{"compound": "dimolybdenum carbide", "space_group": "Pbcn", "system": "dissolved Na, Δμi ≤ 0 and vacancy E_f ≥ 0 as the only bounds on the rich limits, no limits from other compounds", "method": "optB86b-vdW on r2SCAN geometries", "remark": "the same calculation in r2SCAN missed its lab check", "Q (V_Mo mechanism, equilibrium, Mo-rich, from the most stable site) [eV]": 5.41, "equilibrium activation energy for diffusion by the Mo vacancy mechanism, relative to its most stable site (C-rich limit) [eV]": 5.14}